Simulation summary

## CoAg2NiAl4 (space group Pmmm)
DFT-HSE06 results
density of states within about 0.4 eV of the Fermi energy: 0.187 states/eV per atom
spin polarization near the Fermi level: -0.01 %
maximum local spin moment: 1.145 Bohr magnetons